{"formula": "Li2TaNbO6", "sg": "R3", "case": "+3.6% biaxial strain in (0001), no Poisson relaxation", "xc": "PET-OMAD-S (machine-learned potential)", "energy relative to the unstrained cell [meV/atom]": 19.29, "mean in-plane stress, positive in tension [GPa]": 7.241}
{"formula": "CsReS4", "sg": "I41/amd", "xc": "MACE-MPA-0+D3(BJ) (machine-learned potential)", "volume [Å³/atom]": 32.0}
{"formula": "TiF", "sg": "P42/mmc", "case": "at 10 GPa", "xc": "DFT-LDA", "lattice constant a [Å]": 3.350, "lattice constant c [Å]": 4.282, "density [g/cm³]": 4.620, "mean distance to the nearest neighbour [Å]": 1.988, "shortest distance from Ti to another atom [Å]": 1.988}
{"formula": "ZnSiO3", "sg": "Ibam", "case": "uniaxial strain ε = -1.2% along [001]", "xc": "HSE06@PBE", "calculated band gap [eV]": 5.33}
{"formula": "TeI", "case": "ultrathin sheet", "xc": "HSE06@PBE", "calculated smallest direct gap [eV]": 1.510}
{"formula": "Ti4CN3", "sg": "C2/m", "xc": "PET-MAD-S 1.6 (machine-learned potential)", "bulk modulus [GPa]": 255}
{"formula": "Mn2FeNi3", "sg": "Pmmm", "xc": "DFT (PBEsol)", "density of states within about 0.2 eV of the Fermi level [states/eV per atom]": 1.251, "spin polarisation near the Fermi level [%]": 33.25, "largest spin moment on one atom [μB]": 2.334}
{"formula": "V2Mo2SSe7", "sg": "P3m1", "xc": "rev-vdW-DF2", "net moment [μB/atom]": 0.14}
{"formula": "Sn2S3Se", "sg": "P3m1", "case": "+1.5% biaxial strain in (0001), no Poisson relaxation", "xc": "PET-OMAD-S+D3(BJ) (machine-learned potential)", "energy relative to the unstrained cell [meV/atom]": 4.823, "mean in-plane stress, positive in tension [GPa]": 2.271}
{"formula": "Sn2Ge3Si3", "sg": "Cm", "case": "uniaxial strain ε = +2.4% along [100]", "xc": "DFT-LDA", "density of states within about 0.4 eV of the Fermi level [states/eV per atom]": 0.065}
{"formula": "GaBBi2", "sg": "P3m1", "case": "(0001) plane strained biaxially by +1.6%", "xc": "DFT (PBE)", "lattice constant a [Å]": 4.255, "lattice constant c [Å]": 7.046, "density [g/cm³]": 7.494, "mean distance to the nearest neighbour [Å]": 2.523, "shortest distance from Ga to its first shell of neighbours [Å]": 2.705, "longest distance from Ga to its first shell of neighbours [Å]": 2.782}
{"formula": "HgBe2S3", "sg": "P63mc", "xc": "r2SCAN meta-GGA", "remark": "doubtful: it includes the strain energy of another functional's geometry", "energy of formation [eV/atom]": -0.75}
{"formula": "Ti3NiSi4", "sg": "Pm", "case": "uniaxial strain ε = +0.5% along [010]", "xc": "DFT-LDA", "lattice constant a [Å]": 4.906, "lattice constant b [Å]": 3.837, "lattice constant c [Å]": 5.886, "density [g/cm³]": 4.839, "mean distance to the nearest neighbour [Å]": 2.410, "shortest distance from Ni to its first shell of neighbours [Å]": 2.257}
{"formula": "ReSSe", "case": "sheet, on the lattice of WSSe", "xc": "DFT (PBEsol)", "density of states within about 0.2 eV of the Fermi level [states/eV per atom]": 1.103}
{"formula": "Ga3AlN2P2", "sg": "Cmm2", "case": "+3.6% biaxial strain in (001), no Poisson relaxation", "xc": "DFT (PBE)", "energy relative to the unstrained cell [meV/atom]": 30.57, "mean in-plane stress, positive in tension [GPa]": 7.910}
{"formula": "InGaAlP3", "sg": "P3m1", "case": "(11-20) plane strained biaxially by +1.5%", "xc": "DFT-LDA", "calculated band gap [eV]": 0.92}